Calculated properties

SnMnMgF6 (P312, trigonal) by r2SCAN+U -> mean Bader basin volume (Mg) 4.5 Å³, mean Bader basin volume (Mn) 10.1 Å³, mean Bader basin volume (Sn) 20.2 Å³, mean Bader basin volume (F) 15.6 Å³
Mg3NiRu2Sn3 (P-62m) by HSE -> calculated band gap 0.00 eV
Ga3Ir4HfY2 (P-4m2, tetragonal) by r²SCAN -> plasma frequency 3.14 eV, rms Fermi velocity 4.13 ×10⁵ m/s, resistivity times mean free path 21.2 ×10⁻¹⁶ Ω m², lowest plasma frequency 2.12 eV, highest plasma frequency 3.54 eV, resistivity times mean free path along best axis 16.6 ×10⁻¹⁶ Ω m²
InMgSr (C2/m, monoclinic) by r²SCAN -> states at the Fermi level 0.54 per eV per atom
ReHgK2Cl8 (P2/m, monoclinic) by r2SCAN+rVV10 -> electron density of states mass 3.1 m_e, effective density of conduction states at 300 K 1.3e+20 per cm³, distance to the next conduction band of its spin 0.29 eV, hole mass 18 m_e, hole density of states mass 11 m_e, effective density of valence states at 300 K 8.6e+20 per cm³
GaBeNaCl4 (P21/m, monoclinic) by r²SCAN -> electron mass (along b) 0.99 m_e, electron mass (at 8° from c) 1.5 m_e, electron mass (at 8° from the normal to the bc plane) 1.9 m_e
Au2NpRbSb2 (P-3m1, trigonal) by r2SCAN+rVV10 -> sizes of spin moments (with spin-orbit coupling, Np) 3.70 μB, net spin moment (with spin-orbit coupling) 3.92 μB per formula unit
Ga2Zn2Mg3 (Immm, orthorhombic) by r²SCAN -> mean Bader basin volume (Mg) 6.9 Å³, mean Bader basin volume (Zn) 21.9 Å³, mean Bader basin volume (Ga) 30.8 Å³
AuAsF6 (F-43m, cubic) by r²SCAN -> distance to the next valence band 0.00 eV
Al4Ir3Fe (I4/mmm, tetragonal) by r²SCAN -> calculated band gap 0.00 eV
Mg2Au8Ge (Immm) by r²SCAN -> states at the Fermi level per eV per atom of its element (Au 5d) 0.078, states at the Fermi level per eV per atom of its element (Ge 4s) 0.13, states at the Fermi level per eV per atom of its element (Ge 4p) 0.38
RhMnZr2 (P4/mmm, tetragonal) by r²SCAN -> electrons per atom (filled shells, Zr 4d) 3.1, band centre from the Fermi level (filled shells, Zr 4d) -2.38 eV, electrons per atom (filled shells, Mn 3d) 5.7, band centre from the Fermi level (filled shells, Mn 3d) -2.35 eV, electrons per atom (filled shells, Rh 4d) 8.3, band centre from the Fermi level (filled shells, Rh 4d) -3.20 eV
CoCrB (Fmmm, orthorhombic) by r²SCAN -> volume 9.2 Å³ per atom
ScNbP (Pnma) by r²SCAN -> elastic constant (C11) 267 GPa, elastic constant (C12) 96.1 GPa, elastic constant (C13) 74.9 GPa, elastic constant (C22) 252 GPa, elastic constant (C23) 89.9 GPa, elastic constant (C33) 290 GPa
Zn2Pd3Si (Cmmm, orthorhombic) by r²SCAN -> nearest neighbours (Pd–Si) 2.52 Å, nearest neighbours (Pd–Zn) 2.60 Å
CoSc2Ge3 (Cm, monoclinic) by r²SCAN -> colour CIELAB (L*) 78, colour CIELAB (a*) 2, colour CIELAB (b*) 3, colour CIELAB (C*) 3
Sr3As2 (P-3m1, trigonal) by r2SCAN+rVV10 shifted to the HSE06 gap -> refractive index at 589 nm (across c) 3.89, refractive index at 589 nm (along c) 3.27
CaCu2SiS4 (I-42m) by r²SCAN -> shear modulus 17.1 GPa, Young's modulus 47.3 GPa, Poisson ratio 0.38, density 3.43 g/cm³, hydrostatic bulk modulus 58.2 GPa, universal anisotropy index 2.2
C18H20CuN6O14 (P-1, triclinic) by HSE -> sizes of the largest moments within atomic spheres (Cu) 0.76 μB
UBi3Tl3S8 (R-3m, rhombohedral) by r2SCAN+rVV10 -> electrons per atom (filled shells, U 6d) 2.3, electrons per atom (filled shells, U 5f) 2.9, band centre from the valence band top (filled shells, U 5f) -0.66 eV, electrons per atom (filled shells, S 3p) 4.6, band centre from the valence band top (filled shells, S 3p) -2.84 eV
Zn2Mg3Sr (P6/mmm, hexagonal) by r²SCAN -> formation energy -0.15 eV per atom
AlVHf (Cmcm, orthorhombic) by r²SCAN -> volume 17.2 Å³ per atom
Ni3RhPt2 (P4/mmm) by r²SCAN -> states at the Fermi level 0.94 per eV per atom
GaZr6C4 (Cmcm, orthorhombic) by r²SCAN -> hydrostatic bulk modulus 173 GPa
Eu3Ba3NaSi6O20 (Ama2, orthorhombic) by r²SCAN -> calculated band gap 0.46 eV
RbAm(CO3)2 (C2/c) by r²SCAN -> mean electron effective mass 17.00 electron masses
double perovskite Mn2YBaO6 (C2/m, monoclinic) by HSE -> calculated gap of one spin 4.31 eV
Zn9PdRh2 (P4/mmm, tetragonal) by r²SCAN -> bulk modulus 143 GPa
CoSc2As (Amm2, orthorhombic) by r²SCAN -> resistivity times mean free path along worst axis 124 ×10⁻¹⁶ Ω m²
K2TaI2Br4 (P-1) by r2SCAN+rVV10 shifted to the HSE06 gap -> refractive index at 589 nm (at 43° from a) 1.98, refractive index at 589 nm (at 56° from b) 2.04, refractive index at 589 nm (at 6° from c) 2.14
VSnTlI6 (P312, trigonal) by r2SCAN+U+rVV10 -> mean spins with what they induce (V) 2 μB
Ba2EuReO6 (I4/m) by r²SCAN -> reflectance (450 nm) 14 %, reflectance (550 nm) 11 %, reflectance (633 nm) 8 %, reflectance (650 nm) 8 %